Simulation summary

[r2SCAN] titanium diphosphide (Pnma) (remark: without LO-TO splitting): highest zone-center phonon frequency = 425 cm-1
[r2SCAN] ordered Mg0.75Cd0.25O (Pmn2_1) (remark: without LO-TO splitting): highest zone-center phonon frequency = 588 cm-1